Simulation summary

## 4H-SiC (space group P63mc), N on C's site next to O on C's site, on the hexagonal site of C and the quasi-cubic site of C, net spin 1 μB at charge 0 and 0 μB at charge -1, in a metastable form at charge 0
r²SCAN results
remark: one charge is never the lowest (negative U); it has rearranged away from the named sites; such values missed their lab check
reorganization energy in charge state 0, from the optimized geometry of charge state -1: 0.69 eV